DFT results

[DFT (r2SCAN)] tetragonal Bi2O2Se (bismuth oxyselenide) in #139, (1 0 1) face, anti-ThCr2Si2-type structure, 18.6 Å slab, relaxed in the 1×1 cell, cut between atomic planes 1.10 Å apart, with Bi outermost on both sides (remark: may be a surface state): ionisation potential (vacuum level minus highest occupied level) = 4.56 eV
[DFT (r2SCAN)] rhombohedral Ga2O3 (gallium(III) oxide) in #167, (0001) face, corundum structure, 17.9 Å thick slab, Ga-terminated on both sides, relaxed (1×1) surface cell, cleaved between atomic planes 0.60 Å apart (remark: may be a surface state): ionisation potential (vacuum level minus highest occupied level) = 7.02 eV
[DFT (r2SCAN)] hexagonal GaN (gallium(III) nitride) in #186, decohesion at a (10-10) layer of interstitial hydrogen atoms, WZ phase, H coverage of the plane 12.09 nm⁻² = 2 per 1×1 surface cell, cell charge q = 0, interlayer distance at the cut 1.84 Å, both faces Ga–N terminated, relaxed H-decorated surface after cleavage (remark: may be a surface state): ionisation potential of the surface with H (vacuum level minus highest occupied level) = 5.72 eV
[DFT (r2SCAN)] cubic BeSe (beryllium selenide) in #216, (1 0 0) face, stepped cleavage, 18.1 Å slab model with lateral cell dimensions of 5.17 × 5.17 Å (remark: may depend on the slab's thickness; may be a surface state): ionisation potential (vacuum level minus highest occupied level) = 6.00 eV